tetragonal Ba2 Hf1 O6 Ti1 in #99 by r²SCAN => volume 13.8 Å³/atom
Li2MnBr4 in Cmmm by r2SCAN+U => calculated bandgap 3.86 eV